First-principles data

We ran PET-MAD-S 1.6 (machine-learned potential) on monoclinic Pd4Cu3In2 (C2/m) and found that its V/N is 14.9 Å³/atom.
When the (010) surface of LaCuO3 (Pbcm) (6.3 Å film) is calculated with r²SCAN+D3(BJ), the IP is 4.88 eV.
We ran mBEEF on hexagonal Sc2HfB6 (P6/mmm) and found that its electronic density of states near the Fermi level (within about 0.2 eV) is 0.235 states/eV per atom.
We ran DFT-HSE06 on neutral Ta on the Nb site (Ta_Nb) (site 1 of 3) in tetragonal ordered Ta0.125Nb0.875 (I4/mmm) (Ta-rich environment, 32 atoms per supercell) (remark: doubtful: it includes the strain energy of another functional's geometry) and found that its ΔEf is -0.02 eV.